Simulation summary

With DFT (r2SCAN), we obtain for the coincidence interface of W(110) with N-terminated TiN(111) (14:13 surface unit cells, twist angle 0.8°, in-plane strain in TiN of 0.8% and -2.2%) (remark: an idealized interface) a lowest formation energy of an interfacial W vacancy (against bulk W) of 0.93 eV and a lowest formation energy of an interfacial W interstitial (against bulk W) of 2.73 eV.